First-principles data

lone F adatom on free-standing phosphorene-like (puckered) monolayer SnS; r2SCAN+rVV10+SOC (remark: such values missed their lab check); (1+/1-) charge transition level above the VBM: 0.66 eV; (1+/1-) charge transition level below the CBM: 1.12 eV; position of the +1/-1 defect transition level relative to E_vac: -4.30 eV
alpha-Si3N4 (space group P31c), interstitial As; DFT-HSE06 (remark: a lower state may be missing; the host's gap may be too narrow; this method missed its lab check); (3+/2+) charge transition level above the VBM: 0.71 eV; (3+/2+) charge transition level below the CBM: 5.42 eV; (2+/1+) charge transition level above the VBM: 1.99 eV; (2+/1+) charge transition level below the CBM: 4.14 eV; (1+/0) charge transition level above the VBM: 2.71 eV; (1+/0) charge transition level below the CBM: 3.42 eV
vanadium on Mo's site beside a vacancy of Te in free-standing monolayer 2H-MoTe2; DFT-HSE06 (remark: a charge is only barely stable; such values missed their lab check); (1+/0) charge transition level above the VBM: 0.03 eV; (1+/0) charge transition level below the CBM: 1.54 eV; position of the +1/0 defect transition level relative to E_vac: -5.19 eV
ordered Ge0.25Si0.75 (space group P-4m2, tetragonal), Se_Ge center, an ordered alloy; DFT-HSE06 (remark: a less sure level; may be too deep; a charge may not be stable; this method missed its lab check); (1+/0) charge transition level above the VBM: 0.62 eV; (1+/0) charge transition level below the CBM: 0.30 eV
sinoite (Si2ON2), Co_Si center; DD-RSH-CAM (remark: less sure for a partly filled d or f shell; the host's gap may be too wide; this method missed its lab check); (1+/0) charge transition level above the VBM: 1.28 eV; (1+/0) charge transition level below the CBM: 6.82 eV; (0/1-) charge transition level above the VBM: 2.05 eV; (0/1-) charge transition level below the CBM: 6.06 eV; (1-/2-) charge transition level above the VBM: 4.46 eV; (1-/2-) charge transition level below the CBM: 3.64 eV
N_O defect in amorphous InGaZnO4, at an O site originally bonded to Ga at 1.86 Å, Zn at 1.97 Å, In at 2.21 Å; DFT-r2SCAN (remark: a learned potential made the glass; not checked against measurements, and a related check on crystals missed; one site in one model); (1+/1-) charge transition level above the VBM: 1.00 eV
α-As2Te3, Si_i center; DFT-HSE06 (remark: a lower state may be missing; the guest may have taken a host atom's site; spin-orbit coupling matters here, and is left out; this method missed its lab check); (2+/0) charge transition level above the VBM: 0.50 eV; (2+/0) charge transition level below the CBM: 0.26 eV
YAG (Y3Al5O12), Ti_Al center, on the 16a site with 6 O neighbours at a mean 1.92 Å; DD-RSH-CAM (remark: less sure for a partly filled d or f shell; the carriers may be the host's own; a charge may not be stable; the host's gap may be too wide; this method missed its lab check); (0/1-) charge transition level above the VBM: 7.33 eV; (0/1-) charge transition level below the CBM: 0.76 eV
free-standing InSe monolayer with an Se adatom; r2SCAN+rVV10 (remark: the same atoms are lower as another defect; such values missed their lab check); (0/1-) charge transition level above the VBM: 2.38 eV; (0/1-) charge transition level below the CBM: -0.31 eV; position of the 0/-1 defect transition level relative to E_vac: -3.89 eV
bixbyite In2O3, Cu_i center; r2SCAN with HSE06 band edges (remark: a lower state may be missing; less sure for a partly filled d or f shell; the host's gap may be too narrow); (2+/1+) charge transition level above the VBM: 1.43 eV; (2+/1+) charge transition level below the CBM: 1.18 eV
4H-SiC (space group P63mc), F on C's site, on the 2b site with 4 Si neighbours at a mean 1.88 Å; DFT-HSE06 (remark: the host's gap may be too narrow); (3+/1+) charge transition level above the VBM: 1.22 eV; (3+/1+) charge transition level below the CBM: 1.92 eV; (1+/0) charge transition level above the VBM: 2.73 eV; (1+/0) charge transition level below the CBM: 0.41 eV; (0/1-) charge transition level above the VBM: 2.98 eV; (0/1-) charge transition level below the CBM: 0.15 eV
α-Al2O3 (space group R-3c, rhombohedral), Ir_i center, net spin 0 μB at charge +3 and 1 μB at charge +2, in a metastable form at charge +3; HISS (remark: the same atoms are lower as another defect; this method missed its lab check); (3+/2+) charge transition level above the VBM: 4.83 eV; (3+/2+) charge transition level below the CBM: 4.61 eV
wurtzite CdSe, Na_Cd center; DD-RSH-CAM (remark: spin-orbit coupling matters here, and is left out; this method missed its lab check); (1+/1-) charge transition level above the VBM: 0.33 eV; (1+/1-) charge transition level below the CBM: 1.77 eV
magnesium interstitial in amorphous hydrogenated silicon, 10 at.% hydrogen, mean over cells' lowest sites; r2SCAN+rVV10 on r2SCAN geometries (remark: not checked against measurements; a learned potential made the glass); (2+/0) charge transition level above the VBM: 0.22 eV
B-Ta2O5, C_O center, on the 8f site with 2 Ta neighbours at a mean 1.92 Å; r2SCAN with HSE06 band edges (remark: an unsure finite-size correction; the host's gap is unsure); (6+/4+) charge transition level above the VBM: 2.56 eV; (6+/4+) charge transition level below the CBM: 2.19 eV
C (space group Fd-3m), Mo on C's site, net spin 0 μB at charge +2 and 1 μB at charge +1; DFT-r2SCAN (remark: one charge would lose its carrier to a band; this method missed its lab check); (2+/1+) charge transition level above the VBM: -0.30 eV; (2+/1+) charge transition level below the CBM: 4.66 eV
MgO (space group Fm-3m), Br on O's site; r2SCAN with HSE06 band edges + a hydrogenic model with r2SCAN's band mass (remark: the host's gap may be too narrow; this method missed its lab check); (1+/0) charge transition level above the VBM: 6.49 eV; (1+/0) charge transition level below the CBM: 0.05 eV
ordered PbZr0.5Ti0.5O3 (space group R3m, rhombohedral), W_Ti center; G0W0@r2SCAN + r2SCAN relaxation energies (remark: spin-orbit coupling matters here, and is left out; less sure for a partly filled d or f shell; a charge may not be stable; the host's gap is unsure; not converged with the cell's size; not checked against measurements); (2+/1+) charge transition level above the VBM: 3.41 eV
2H-MoSe2 (monolayer, free-standing), defect: OH_Se; DFT-HSE06 (remark: such values missed their lab check); (1+/0) charge transition level above the VBM: 1.25 eV; (1+/0) charge transition level below the CBM: 0.73 eV; position of the +1/0 defect transition level relative to E_vac: -4.47 eV
anatase (TiO2), N_O-N_O complex, in its lowest form at each charge; DFT-HSE06 (remark: its two charges lie on unlike sites or axes; not checked against measurements); (4+/2+) charge transition level above the VBM: 2.50 eV; pressure coefficient of the (+4/+2) charge transition level with respect to the valence band edge: -20 meV/GPa; pressure coefficient of E_C − ε(+4/+2): 18 meV/GPa
ZrO2 (space group P4_2/nmc, tetragonal), Al_i center; r2SCAN with HSE06 band edges + a polaron self-interaction correction (remark: a lower state may be missing; a charge may not be stable; the host's gap may be too narrow; the carriers probably lie mostly on the host's atoms); (3+/2+) charge transition level above the VBM: 4.86 eV; (3+/2+) charge transition level below the CBM: 0.85 eV; (2+/1+) charge transition level above the VBM: 5.05 eV; (2+/1+) charge transition level below the CBM: 0.66 eV
monoclinic HfO2, Si_O center, on the 4e site with 3 Hf + 1 O neighbours at a mean 2.19 Å; G0W0@r2SCAN + r2SCAN relaxation energies (remark: a charge may not be stable; the host's gap may be too narrow; the carriers probably lie mostly on the host's atoms; not converged with the cell's size; not checked against measurements); (2-/3-) charge transition level above the VBM: 5.67 eV; (3-/4-) charge transition level above the VBM: 5.83 eV
Fe on Mo's site in free-standing monolayer 2H-MoS2; dielectric-dependent range-separated hybrid r2SCAN (remark: such values missed their lab check); (1+/0) charge transition level above the VBM: 0.85 eV; (1+/0) charge transition level below the CBM: 1.90 eV; position of the +1/0 defect transition level relative to E_vac: -5.81 eV; (0/1-) charge transition level above the VBM: 1.67 eV; (0/1-) charge transition level below the CBM: 1.08 eV; position of the 0/-1 defect transition level relative to E_vac: -4.99 eV
CuAu-ordered Ga0.5Al0.5As, Cd_Ga center, an ordered alloy; r2SCAN with HSE06 band edges + a hydrogenic model with r2SCAN's band mass (remark: this method missed its lab check); (0/1-) charge transition level above the VBM: 0.04 eV; (0/1-) charge transition level below the CBM: 1.81 eV